{"compound": "monoclinic hafnia", "space_group": "P21/c", "system": "substitutional carbon on the oxygen site neighboring the hydrogen interstitial, O site in a shell of 3 Hf, mean radius 2.08 Å, charge states +3 and +2 with net moments of 0 μB and 1 μB respectively, the +3 state being metastable", "method": "r²SCAN", "remark": "it has rearranged away from the named sites; one charge is never the lowest (negative U); one vibration describes it poorly; such values missed their lab check", "Huang–Rhys factor S for relaxation in charge state +3 from the geometry of charge state +2": 29, "effective phonon energy ħΩ in charge state +3, along the +3/+2 configuration coordinate [meV]": 58, "effective phonon energy ħΩ in charge state +2, along the +3/+2 configuration coordinate [meV]": 38}
{"compound": "MgO", "space_group": "Fm-3m", "system": "P on O's site, net spin 0 μB at charge +3 and 1 μB at charge +2", "method": "DD-r2SCAN", "remark": "it has rearranged away from the named sites; a lower electronic state was found; one charge is never the lowest (negative U); one vibration describes it poorly; such values missed their lab check", "Huang–Rhys factor S for relaxation in charge state +3 from the geometry of charge state +2": 74, "effective phonon energy ħΩ in charge state +3, along the +3/+2 configuration coordinate [meV]": 43, "Huang–Rhys factor S for relaxation in charge state +2 from the geometry of charge state +3": 89, "effective phonon energy ħΩ in charge state +2, along the +3/+2 configuration coordinate [meV]": 32}
{"compound": "diamond cubic silicon", "space_group": "Fd-3m", "system": "arsenic interstitial, net magnetization 0 μB (q = +1), 1 μB (q = 0)", "method": "r²SCAN", "remark": "one vibration describes it poorly; such values missed their lab check", "Huang–Rhys factor S for relaxation in charge state +1 from the geometry of charge state 0": 19, "effective phonon energy ħΩ in charge state +1, along the +1/0 configuration coordinate [meV]": 13, "Huang–Rhys factor S for relaxation in charge state 0 from the geometry of charge state +1": 22, "effective phonon energy ħΩ in charge state 0, along the +1/0 configuration coordinate [meV]": 13, "0 K emission peak width (FWHM) for capture of a CBM electron by the +1 charge state [eV]": 0.07}
{"compound": "low quartz (silica)", "system": "oxygen self-interstitial, net magnetization 0 μB (q = 0), 1 μB (q = -1)", "method": "HISS", "remark": "a lower electronic state was found; one vibration describes it poorly; such values missed their lab check", "Huang–Rhys factor S for relaxation in charge state 0 from the geometry of charge state -1": 110, "effective phonon energy ħΩ in charge state 0, along the 0/-1 configuration coordinate [meV]": 35, "effective phonon energy ħΩ in charge state -1, along the 0/-1 configuration coordinate [meV]": 51}
{"compound": "beta-gallium(III) oxide", "system": "oxygen vacancy neighboring the hydrogen interstitial, O site in a shell of 3 Ga, mean radius 1.91 Å, charge states +3 and +2 with net moments of 0 μB and 1 μB respectively, the +3 state being metastable", "method": "HSE06", "remark": "it has rearranged away from the named sites; one charge is never the lowest (negative U); the pair isn't bound at some charges; one vibration describes it poorly; from an extrapolated curve; such values missed their lab check", "Huang–Rhys factor S for relaxation in charge state +2 from the geometry of charge state +3": 60}
{"compound": "hexagonal gallium nitride", "system": "substitutional scandium on the gallium site neighboring the nitrogen vacancy, spin state with total moment 0 μB for defect charge +3 and 1 μB for defect charge +2, metastable form of the defect at charge +2", "method": "r²SCAN", "remark": "the pair isn't bound at some charges; one vibration describes it poorly; one charge would lose its carrier to a band; such values missed their lab check", "Huang–Rhys factor S for relaxation in charge state +3 from the geometry of charge state +2": 23, "effective phonon energy ħΩ in charge state +3, along the +3/+2 configuration coordinate [meV]": 26, "Huang–Rhys factor S for relaxation in charge state +2 from the geometry of charge state +3": 44, "effective phonon energy ħΩ in charge state +2, along the +3/+2 configuration coordinate [meV]": 22, "0 K emission peak width (FWHM) for capture of a CBM electron by the +3 charge state [eV]": 0.33}
{"compound": "monoclinic zirconium dioxide", "system": "substitutional rhenium on the zirconium site, net magnetization 1 μB (q = -2), 0 μB (q = -3)", "method": "HISS", "remark": "one charge is never the lowest (negative U); the spin is unsure; one vibration describes it poorly; such values missed their lab check", "Huang–Rhys factor S for relaxation in charge state -2 from the geometry of charge state -3": 48, "effective phonon energy ħΩ in charge state -2, along the -2/-3 configuration coordinate [meV]": 21, "Huang–Rhys factor S for relaxation in charge state -3 from the geometry of charge state -2": 36, "effective phonon energy ħΩ in charge state -3, along the -2/-3 configuration coordinate [meV]": 25}
{"compound": "β-silicon nitride", "system": "hydrogen interstitial, spin state with total moment 0 μB for defect charge +1 and 1 μB for defect charge 0, metastable form of the defect at charge +1", "method": "HISS", "remark": "a lower electronic state was found; one charge is never the lowest (negative U); one vibration describes it poorly; from an extrapolated curve; such values missed their lab check", "Huang–Rhys factor S for relaxation in charge state 0 from the geometry of charge state +1": 38}
{"compound": "InGaZnO4", "space_group": "P2/m", "system": "Sn on In's site next to a vacancy of O, with its cations ordered, on the In site with 6 O neighbours at a mean 2.19 Å and the O site with 1 Ga + 3 In neighbours at a mean 2.15 Å, net spin 0 μB at charge +3 and 1 μB at charge +2, in a metastable form at charge +2", "method": "HSE06", "remark": "one charge is never the lowest (negative U); the pair isn't bound at some charges; one vibration describes it poorly; from an extrapolated curve; such values missed their lab check", "Huang–Rhys factor S for relaxation in charge state +2 from the geometry of charge state +3": 42}
{"compound": "sinoite (disilicon dinitride oxide)", "system": "substitutional tin on the silicon site, net magnetization 1 μB (q = -1), 0 μB (q = -2)", "method": "HSE06", "remark": "one charge is never the lowest (negative U); one vibration describes it poorly; such values missed their lab check", "Huang–Rhys factor S for relaxation in charge state -1 from the geometry of charge state -2": 65, "effective phonon energy ħΩ in charge state -1, along the -1/-2 configuration coordinate [meV]": 29, "Huang–Rhys factor S for relaxation in charge state -2 from the geometry of charge state -1": 37, "effective phonon energy ħΩ in charge state -2, along the -1/-2 configuration coordinate [meV]": 48, "emission FWHM at 0 K for hole capture in charge state -2 [eV]": 0.56}
{"compound": "alpha-Al2O3", "space_group": "R-3c", "system": "interstitial Co, net spin 0 μB at charge -1 and 1 μB at charge -2", "method": "HSE06", "remark": "a lower electronic state was found; one vibration describes it poorly; from an extrapolated curve; such values missed their lab check", "Huang–Rhys factor S for relaxation in charge state -2 from the geometry of charge state -1": 65}
{"compound": "zinc-blende GaP", "space_group": "F-43m", "system": "O on P's site, net spin 1 μB at charge 0 and 0 μB at charge -1", "method": "HSE06", "remark": "one vibration describes it poorly; such values missed their lab check", "Huang–Rhys factor S for relaxation in charge state 0 from the geometry of charge state -1": 74, "effective phonon energy ħΩ in charge state 0, along the 0/-1 configuration coordinate [meV]": 14, "Huang–Rhys factor S for relaxation in charge state -1 from the geometry of charge state 0": 26, "effective phonon energy ħΩ in charge state -1, along the 0/-1 configuration coordinate [meV]": 17, "emission FWHM at 0 K for hole capture in charge state -1 [eV]": 0.22}
{"compound": "wurtzite AlN", "space_group": "P63mc", "system": "N on Al's site, net spin 1 μB at charge -1 and 2 μB at charge -2", "method": "DD-r2SCAN", "remark": "one vibration describes it poorly; such values missed their lab check", "Huang–Rhys factor S for relaxation in charge state -1 from the geometry of charge state -2": 17, "effective phonon energy ħΩ in charge state -1, along the -1/-2 configuration coordinate [meV]": 71, "effective phonon energy ħΩ in charge state -2, along the -1/-2 configuration coordinate [meV]": 35, "emission FWHM at 0 K for hole capture in charge state -2 [eV]": 0.44}
{"compound": "4H-silicon carbide", "system": "carbon divacancy, hk configuration on C sites, total magnetic moment 1 μ_B for q = +3 and 0 μ_B for q = +2", "method": "HISS", "remark": "the pair isn't bound at some charges; one vibration describes it poorly; such values missed their lab check", "Huang–Rhys factor S for relaxation in charge state +3 from the geometry of charge state +2": 25, "effective phonon energy ħΩ in charge state +3, along the +3/+2 configuration coordinate [meV]": 24, "Huang–Rhys factor S for relaxation in charge state +2 from the geometry of charge state +3": 16, "effective phonon energy ħΩ in charge state +2, along the +3/+2 configuration coordinate [meV]": 44}
{"compound": "hexagonal La2O3", "space_group": "P-3m1", "system": "vacancy of La, net spin 0 μB at charge -1 and 1 μB at charge -2, in a metastable form at charge -2", "method": "HSE06", "remark": "a lower electronic state was found; one charge is never the lowest (negative U); one vibration describes it poorly; such values missed their lab check", "Huang–Rhys factor S for relaxation in charge state -1 from the geometry of charge state -2": 44, "effective phonon energy ħΩ in charge state -1, along the -1/-2 configuration coordinate [meV]": 60, "Huang–Rhys factor S for relaxation in charge state -2 from the geometry of charge state -1": 130, "effective phonon energy ħΩ in charge state -2, along the -1/-2 configuration coordinate [meV]": 24}